When a full inhibitor layer of chlorotrimethylsilane (bound by SiMe3Cl + H* → SiC3H9* + HCl) on amorphous Si$_{3}$N$_{4}$ surface with 4.3 NH$_{2}$ nm⁻² and 4.3 NH nm⁻² (1.16 nm² supercell, coverage of 2.6 molecules/nm²) is calculated with rev-vdW-DF2//r²SCAN+rVV10 (remark: r2SCAN+rVV10 missed its lab check on layers' densities and losses; one patch of a glass that a learned potential made; the full layer is unfavourable at 200 °C and 100 Pa; the slab has a lower form; this layer may not form), the average reaction energy per molecule is 0.32 eV and the reaction energy for returning the most weakly bound molecule to the layer is 0.63 eV.

We ran transition-state theory on r²SCAN+rVV10 on the reaction Ru(tmm)(CO)3 → Ru(tmm)(CO)2* + CO (Ru(tmm)(CO)3 = tricarbonyl(trimethylenemethane)ruthenium) at a full inhibitor layer of butanethiol (bound by BuSH + OH* → C4H9S* + H2O; 3.8 per nm²), less one molecule per cell, on model Ru native oxide: disordered RuO$_{2}$ overlayer on Ru(0001), 3.8 OH per nm² (surface cell area 1.57 nm², p = 10 Pa) (remark: not checked against measurements; a spectator ligand has slipped on or left its metal; an unconfirmed saddle; its electronic state is in doubt; one patch of a glass that a learned potential made; the reference layer relaxed to a lower form; with estimated vibrations) and found that its log10 of the net rate per site in s⁻¹ at 150 °C, for this reaction in the absence of competing ones is -25.5, its log10 of the net rate per site in s⁻¹ at 250 °C, for this reaction in the absence of competing ones is -20.9 and its log10 of the net rate per site in s⁻¹ at 350 °C, for this reaction in the absence of competing ones is -17.7.

We ran CCSD(T)//PBE0-D3(BJ) on the gas-phase reaction SbMe3 → SbMe2 + Me and found that its bond dissociation enthalpy, ΔH_298 is 248.5 kJ mol⁻¹.

We ran PBEsol + transition-state theory with r²SCAN vibrations on the Ni adatom on Ni-terminated δ-Ni2Si(100) (bulk-truncated surface, most stable termination) (remark: the same calculation in r2SCAN missed its lab check on pure metals' adatoms; a lower path may exist) and found that its log10[D$_{d}$ (cm²/s)] across [010] at T = 300 °C is -13.7, its log10 [δ_sD_s (cm³/s)] across [010], 100 °C, stoichiometric compound is -34.2, its log10 [δ_sD_s (cm³/s)] across [010], 300 °C, stoichiometric compound is -25.5 and its log10 [δ_sD_s (cm³/s)] across [010], 400 °C, stoichiometric compound is -23.1.

When the reaction Al(CH3CH(CH2)CH3)3* → Al(CH3CH(CH2)CH3)2* + CH3CH(CH2)CH3* on Al-terminated γ-TiAl(110) is calculated with rev-vdW-DF2 (remark: this method missed its lab check), the forward barrier E$_{a}$,fwd, referenced to the adsorbed reactant is 0.03 eV and the apparent activation energy relative to the gas-phase reactant is -1.09 eV.

We ran PBEsol + Boltzmann transport with a constant relaxation time on 6R-calcium disilicide (r2SCAN-relaxed structure) (remark: the same calculation in r2SCAN missed its lab check on Hall coefficients for a constant mean free path; so anisotropic that a polycrystal's value can lie far from the mean) and found that its low-field Hall coefficient R$_{0}$ for H ∥ a at T = 295 K is 7.65 ×10⁻¹⁰ m³/C, its initial slope dρ_H/dB of the ordinary Hall resistivity at 295 K for B ∥ c (negative if electron-like) is -8.92 ×10⁻¹⁰ m³/C and its directionally averaged low-field Hall coefficient R$_{0}$ at T = 295 K is 2.12 ×10⁻¹⁰ m³/C.

When an O atom (bonded to 2 In and 2 Ga at 1.89 to 2.21 Å) in a-InGaZnO$_{4}$ cooled at a rate of 270 × 10¹² K/s (defect-free, melt-quenched sample 4) is calculated with HSE06 on r²SCAN geometries (remark: such values missed their lab check; a learned potential made the glass), the nuclear quadrupole coupling constant C_Q of ¹⁷O is -1.05 MHz.

When GaMe3 adsorbed on 4H-SiC(0001), with one H on each top Si atom (molecularly adsorbed at 1.02 per nm²) is calculated with r²SCAN+rVV10, the shortest non-bonded adsorbate Ga to surface H distance is 2.48 Å.

When the gas-phase dissociative electron attachment e⁻ + nPrOH → C2H5 + CH2OH⁻ (parent molecule: 1-propanol) is calculated with r²SCAN-D4//ωB97X-D3(BJ) (remark: not checked against measurements), the E$_{th}$ (thermochemical, 0 K) is 3.66 eV.

We ran r²SCAN+rVV10 on the reaction Si-O + H2 → Si-H + H-O of one molecule with one Si-O bond in amorphous-phase SiO$_{2}$ (search over bonds of this kind, lowest result) (remark: this method missed its lab check on reaction energies; a learned potential made the glass) and found that its reaction energy relative to the gas-phase molecule and the pristine glass (negative = exothermic) is 0.27 eV.

We ran ωB97M-V/C-PCM//B3LYP-D4 on the wet-etch step in which HCl in water breaks the Ge-Si bond of the SiGe cluster model Ge(SiH$_{3}$)(OH)$_{2}$-SiH$_{3}$ (extra explicit H2O: 3, etchant: 1 mol/L, preassociated, pathway: direct, no adduct) (remark: this method missed its lab check; ωB97M-V's barriers for Ge and SiGe are far above those from measured etch rates) and found that its ΔG‡ at 25 °C (maximum rise in G from the reactants or any prior on- or off-path minimum) is 164.5 kJ mol⁻¹ and its common logarithm of the transition-state theory (TST) rate per bond per second with 1 molar pre-associated etchant at 25 °C is -16.0.

When the gas-phase reaction [ZnCl(OH)]2 → 2 ZnCl(OH) is calculated with a collision-limit estimate on CCSD(T)//PBE0-D3(BJ) (remark: not checked against measurements), the upper limit of log10 k∞ (k∞ in s⁻¹) at 200 °C is -2.5, the upper limit of log10 k∞ (k∞ in s⁻¹) at 300 °C is 1.1 and the upper limit of log10 k∞ (k∞ in s⁻¹) at 400 °C is 3.7.

When the aqueous cleavage of the Ga-As bond of GaCl2(H2O)-AsH2 (a cluster model of GaAs) by HCl (3 further explicit waters, etchant at 1 mol/L, its parts already together, a path on which the metal first binds the new group) is calculated with r²SCAN-D4/SMD//B3LYP-D4 (remark: this method missed its lab check; includes the metal's uptake of water; the metal may hold too few waters), the relative Gibbs energy of the pre-reactive complex (25 °C, separated reactants as zero) is 4.2 kJ mol⁻¹, the Gibbs energy of activation Δ‡G for TS1 measured from the isolated reactants (formation of the Ga-Cl bond, 25 °C) is 43.6 kJ mol⁻¹, the free energy of intermediate 1 (bond not yet cleaved, new ligand other than water bound to the metal) at 25 °C with respect to the separated reactants is -16.5 kJ mol⁻¹, the TS2 free energy referenced to the free reactants (H-transfer step, T = 25 °C) is 24.5 kJ mol⁻¹, the Gibbs free energy change at 25 °C from the separated reactants to the second intermediate, with the bond intact and a new non-water ligand on the metal center is 5.9 kJ mol⁻¹ and the free energy of the product complex with respect to the isolated reactants at 25 °C is -19.8 kJ mol⁻¹.

When RuO4 adsorbed on NH-covered TiN(111) with one group on every site that the next nitrogen layer would occupy (A = 0.93 nm² per cell) is calculated with r²SCAN+rVV10 (remark: a structure isn't fully relaxed; includes a rearrangement of the surface), the shortest distance from the molecule's O to the surface's Ti is 1.92 Å, the shortest distance from the molecule's O to the surface's H is 2.17 Å, the maximum adsorption-induced Ru–O bond stretching in the molecule is 11 % and the q$_{Bader}$ of the adsorbed molecule is -1.43 e.

We ran r²SCAN+rVV10 on fluorinated wurtzite ZnO(0001) (5.6 bridging F/nm²) after adsorption of 7.4 HF/nm² (surface area of 1.08 nm² per cell) (remark: a rebuilt layer, which a real surface needn't reach; the polar slab has an unscreened field) and found that its change in vacuum level on surface modification, aligned to the potential in the slab interior is -0.29 eV.

When the reaction Hf(NH2)I* + H* → Hf(NH2)* + HI* on Hf/N-terminated HfN(100) is calculated with harmonic transition-state theory on optB88-vdW//rev-vdW-DF2 (remark: the same calculation in rev-vdW-DF2 missed its lab check on barriers; the program warned about an electronic state; close to its periodic image, so may depend on the cell's size; freeing the products takes more than this barrier; probably too high; only an estimate, as no saddle converged; a reactant or product has no intact minimum), the log₁₀(k$_{1}$/s⁻¹), forward step, per site with θ = 1 for each adsorbed reactant, T = 200 °C is -15.4, the log₁₀(k$_{1}$/s⁻¹), forward step, per site with θ = 1 for each adsorbed reactant, T = 300 °C is -10.3 and the log₁₀(k$_{1}$/s⁻¹), forward step, per site with θ = 1 for each adsorbed reactant, T = 400 °C is -6.6.